{"compound": "AlCoTa", "space_group": "P-62m, no. 189", "method": "DFT-r2SCAN", "states at the Fermi level [per eV per atom]": 0.13}
{"compound": "YMg30CrO32", "space_group": "P4/mmm", "method": "r²SCAN+U", "states at the Fermi level [per eV per atom]": 0.034}
{"compound": "Fe4Ca3Ge4", "space_group": "I-43m, no. 217", "method": "DFT-r2SCAN", "states at the Fermi level [per eV per atom]": 0.68}
{"compound": "AlMgY2", "space_group": "Fm-3m, no. 225", "method": "DFT-r2SCAN", "states at the Fermi level [per eV per atom]": 0.55}
{"compound": "La2PdPtSn4", "space_group": "Pm", "method": "DFT-r2SCAN", "states at the Fermi level [per eV per atom]": 0.38}
{"compound": "Ru2ScSi2", "space_group": "I4/mmm, no. 139", "method": "DFT-r2SCAN", "states at the Fermi level [per eV per atom]": 0.48}
{"compound": "Ag2IrY3", "space_group": "Cmmm, no. 65", "method": "DFT-r2SCAN", "states at the Fermi level [per eV per atom]": 0.62}
{"compound": "Al2CuNi3", "space_group": "Cmmm, no. 65", "method": "DFT-r2SCAN", "states at the Fermi level [per eV per atom]": 0.41}
{"compound": "Zn3Ag", "space_group": "Cmcm, no. 63", "method": "DFT-r2SCAN", "states at the Fermi level [per eV per atom]": 0.21}
{"compound": "PtLa4AsTe2", "space_group": "P2/m, no. 10", "method": "r²SCAN+rVV10", "states at the Fermi level [per eV per atom]": 0.75}
{"compound": "Pd12VTi3", "space_group": "P4/mmm, no. 123", "method": "DFT-r2SCAN", "states at the Fermi level [per eV per atom]": 0.20}
{"compound": "MoVSi", "space_group": "P-62m, no. 189", "method": "DFT-r2SCAN", "states at the Fermi level [per eV per atom]": 0.31}
{"compound": "ScAgGa6", "space_group": "Cmmm", "method": "DFT-r2SCAN", "states at the Fermi level [per eV per atom]": 0.38}
{"compound": "SnZnMg14", "space_group": "P-6m2, no. 187", "method": "DFT-r2SCAN", "states at the Fermi level [per eV per atom]": 0.38}
{"compound": "K3LiU2S6", "space_group": "C2/m", "method": "r²SCAN+rVV10", "states at the Fermi level [per eV per atom]": 0.18}
{"compound": "Sn7Zn2Ca3", "space_group": "P2/m, no. 10", "method": "DFT-r2SCAN", "states at the Fermi level [per eV per atom]": 0.35}
{"compound": "AuPdLa4", "space_group": "P4/mcc, no. 124", "method": "DFT-r2SCAN", "states at the Fermi level [per eV per atom]": 0.65}
{"compound": "AlPt12Fe3", "space_group": "P4/mmm, no. 123", "method": "DFT-r2SCAN", "states at the Fermi level [per eV per atom]": 0.69}
{"compound": "Ir4TiMg3", "space_group": "P4/mmm, no. 123", "method": "DFT-r2SCAN", "states at the Fermi level [per eV per atom]": 0.34}
{"compound": "LaCr2C2", "space_group": "Fddd", "method": "DFT-r2SCAN", "states at the Fermi level [per eV per atom]": 0.41}
{"compound": "Au3Ca2Ba2", "space_group": "C2/m, no. 12", "method": "DFT-r2SCAN", "states at the Fermi level [per eV per atom]": 0.58}
{"compound": "Ba3GaO", "space_group": "Pnma", "method": "r²SCAN+rVV10", "states at the Fermi level [per eV per atom]": 0.85}
{"compound": "Rh3ZrB", "space_group": "Pm-3m, no. 221", "method": "DFT-r2SCAN", "states at the Fermi level [per eV per atom]": 0.017}
{"compound": "AgPtSr2N", "space_group": "P4/mmm, no. 123", "method": "DFT-r2SCAN", "states at the Fermi level [per eV per atom]": 0.33}